Computed values

DFT-r2SCAN gives DyNiB12 [F-43m] (remark: 4f moments left out) a magnetic moment per atom of 0.00 μB per atom.